Computed values

We ran DFT-r2SCAN on BiAlO$_3$ (P4mm) (remark: doubtful: it includes the strain energy of another functional's geometry) and found that its energy relative to the R3c phase is 0.820 meV per atom.

We ran LAK on bismuth scandium oxide (BiScO$_3$) (R3m) (remark: doubtful: it includes the strain energy of another functional's geometry) and found that its energy relative to the R3c phase is 15.51 meV per atom.